crystal; system; method; electronic density of states near the Fermi level (within about 0.4 eV) [states/eV per atom]
AlB2-type YB2; neutral oxygen interstitial defect, simulation box of 24 atoms; TPSS; 0.284